| Formula | Space group | Case | Method | Result |
|---|---|---|---|---|
| CsRbH<sub>2</sub>Br<sub>2</sub>Cl<sub>2</sub> | C2 | - | vdW-DF-cx | volume 29.9 Å³/atom |
| MnIn2HfO6 | R3 | - | r2SCAN meta-GGA | largest spin moment on one atom 4.534 μB |
| ordered Hf<sub>0.8</sub>Ti<sub>0.2</sub>Se<sub>2</sub> | P-3m1 | neutral V<sub>Se</sub> defect (site 1 of 5), 45-atom host supercell | r²SCAN+D3(BJ) | calculated gap between filled and empty levels 0.000 eV |
| MgTi<sub>2</sub>Mo | - | (110) surface slab, thickness: approx. 9 Å, indexing: ordered cell, substitution: Cd for outermost Mg | GGA-PBEsol | density of states within about 0.2 eV of the Fermi level 1.226 states/eV per atom |
| Rb<sub>2</sub>InBiBr<sub>5</sub>Cl | P1 | - | GGA-PBEsol | mean electron effective mass 0.33 m_e |
| ordered Ag<sub>2</sub>Te<sub>0.5</sub>S<sub>2.5</sub> | I4/m | - | WC | reflectance at 589 nm 51.43 %; refractive index at 589 nm 3.000; extinction coefficient at 589 nm 2.951; refractive index at 193 nm 1.314; extinction coefficient at 193 nm 1.698 |
| TaCoAl | P-62m | - | r2SCAN meta-GGA | formation energy -0.33 eV/atom |
| La<sub>3</sub>Ag<sub>2</sub>NiGa<sub>2</sub>Sn | Amm2 | - | BEEF-vdW | formation energy -0.49 eV/atom |